* a-InGaZnO4 (cooling rate 270 K/ps), O atom (bonded to 2 In and 2 Zn; 2.54 Å from the defect) at an O vacancy (charge 0; the missing O was bonded to 2 In, 1 Ga and 1 Zn; nearest metals Ga at 1.5 Å, Zn at 2.2 Å, In at 2.3 Å, In at 2.8 Å and Ga at 3.3 Å): DFT-r2SCAN (remark: such values missed their lab check; a learned potential made the glass) quadrupole coupling C_Q of ¹⁷O 4.86 MHz, field-gradient asymmetry η 0.75